Simulation summary

At the r2SCAN+rVV10 level, tetragonal V₃B₂(100) with a cubic hafnium nitride (100) overlayer shows a work of separation per unit area of 3.61 J m⁻², a minimum distance across the interface d_min of 1.98 angstrom and a V_CPD of -1.39 eV.
According to r2SCAN+rVV10, ZrSi2-type hafnium digermanide (010) with a tetragonal BaNb₇O₉(001) overlayer has a work of separation per unit area of 1.64 J m⁻², a minimum distance across the interface d_min of 2.15 angstrom and a V_CPD of -0.81 eV.
According to r2SCAN+rVV10, foordite tin niobate (100) with a L12 ThRh₃(111) overlayer (remark: this method failed a lab check: work of separation) has a work of separation per unit area of 2.08 J m⁻².
At the r2SCAN+rVV10 level, P4/mmm Ba2Nb5O9(001) on P213 PdGa(100) shows a work of separation per unit area of 1.16 J m⁻², a minimum distance across the interface d_min of 2.99 angstrom and a V_CPD of -2.81 eV.
At the r2SCAN+rVV10 level, Fm-3m Co2MnSi(110) on Pnma YScO3(100) (remark: this method failed a lab check: work of separation) shows a work of separation per unit area of 1.75 J m⁻².
At the r2SCAN+rVV10 level, trigonal silicon nitride (10-10) with a body-centered tetragonal indium(110) overlayer (remark: this method failed a lab check: work of separation) shows a work of separation per unit area of 1.64 J m⁻².
According to r2SCAN+rVV10, orthorhombic Ir₂Si(001) with a tetragonal tungsten disilicide (001) overlayer has a work of separation per unit area of 4.12 J m⁻², a minimum distance across the interface d_min of 2.30 angstrom and a V_CPD of -0.51 eV.
According to r2SCAN+rVV10, tetragonal silver aluminum sulfide (110) with a rhombohedral strontium nitride iodide (10-11) overlayer has a work of separation per unit area of 0.51 J m⁻², a minimum distance across the interface d_min of 2.59 angstrom and a dipole potential step across the interface of -0.45 eV.
At the r2SCAN+rVV10 level, cubic vanadium nitride (100) with a hexagonal zirconium(0001) overlayer shows a work of separation per unit area of 3.67 J m⁻², a minimum distance across the interface d_min of 2.15 angstrom and a V_CPD of 0.58 eV.
At the r2SCAN+rVV10 level, cubic cadmium sulfide (110) with a cubic aluminum phosphide (100) overlayer shows a work of separation per unit area of 1.23 J m⁻², a minimum distance across the interface d_min of 2.15 angstrom and a dipole potential step across the interface of 1.17 eV.
According to r2SCAN+rVV10, Cmcm FeAl6(001) on P63/mmc PdTe(10-10) has a work of separation per unit area of 1.97 J m⁻², a minimum distance across the interface d_min of 2.44 angstrom and a V_CPD of -0.88 eV.
At the r2SCAN+rVV10 level, silica(101) [I-42d] with a tetragonal BaAu₂O₄(110) overlayer shows a work of separation per unit area of 0.79 J m⁻², a minimum distance across the interface d_min of 1.60 angstrom and a dipole potential step across the interface of -0.74 eV.
At the r2SCAN+rVV10 level, tetragonal copper aluminum diselenide (110) with a tetragonal Ga₂AsP(112) [zincblende (110)] overlayer, lattice match 2 shows a work of separation per unit interface area of 1.46 J m⁻², a closest atomic contact across the interface of 2.21 angstrom and a potential energy step across the interfacial dipole layer of -0.11 eV.
At the r2SCAN+rVV10 level, CaFe2O4-type strontium indate (001) with a cubic iridium(110) overlayer (remark: this method failed a lab check: work of separation) shows a work of separation per unit area of 2.10 J m⁻².
According to r2SCAN+rVV10, ruthenium(0001) on top of brookite-structured titanium dioxide (001) (remark: this method failed a lab check: a work of adhesion's change between two substrates) has an interface separation energy of 1.55 J m⁻², a min(W_sep, 2γ_metal) of 1.55 J m⁻² and a wetting angle of 121 deg.
According to r2SCAN+rVV10, tetragonal copper(I) sulfide (101) with a monoclinic CuAl(001) overlayer (remark: this method failed a lab check: work of separation) has a work of separation per unit area of 1.86 J m⁻².
According to r2SCAN+rVV10, Ni(111) on TiAl-ended Ti3AlN(111) (antiperovskite structure) (remark: this method failed its lab check) has an interface separation energy of 5.19 J m⁻², a min(W_sep, 2γ_metal) of 4.94 J m⁻² and a wetting angle of 0 deg.
At the r2SCAN+rVV10 level, rhenium(0001) on top of Sr-ended strontium zirconate (101) (remark: this method failed a lab check: a work of adhesion's change between two substrates) shows an interface separation energy of 1.15 J m⁻², a min(W_sep, 2γ_metal) of 1.15 J m⁻² and a wetting angle of 130 deg.
At the r2SCAN+rVV10 level, rhombohedral AgScO₂(01-12) with a cubic cadmium telluride (100) overlayer shows a work of separation per unit area of 0.64 J m⁻², a minimum distance across the interface d_min of 2.26 angstrom and a dipole potential step across the interface of 0.63 eV.
At the r2SCAN+rVV10 level, cubic lead selenide (110) with a cubic cesium tellurium chloride (110) overlayer shows a work of separation per unit area of 0.38 J m⁻², a minimum distance across the interface d_min of 2.53 angstrom and a dipole potential step across the interface of 0.12 eV.
At the r2SCAN+rVV10 level, nickel monoaluminide (110) on top of nickel monosilicide (210) shows an interface separation energy of 3.09 J m⁻², a min(W_sep, 2γ_metal) of 3.09 J m⁻², a wetting angle of 57 deg and a film–substrate separation of 1.62 angstrom.
At the r2SCAN+rVV10 level, antimony(0001) on top of hafnium germanate (112) (remark: this method failed a lab check: a work of adhesion's change between two substrates) shows an interface separation energy of 0.60 J m⁻², a min(W_sep, 2γ_metal) of 0.60 J m⁻² and a wetting angle of 7 deg.
According to r2SCAN+rVV10, P-4m2 InGaAs2(100) [zincblende (110)] on Pca21 ZrO2(110) has a work of separation per unit area of 0.78 J m⁻², a minimum distance across the interface d_min of 1.83 angstrom and a dipole potential step across the interface of 1.16 eV.
According to r2SCAN+rVV10, Fm-3m Ba2MgWO6(111) on P63/mmc InGaO3(0001) has a work of separation per unit area of 0.60 J m⁻², a minimum distance across the interface d_min of 1.99 angstrom and a dipole potential step across the interface of 0.04 eV.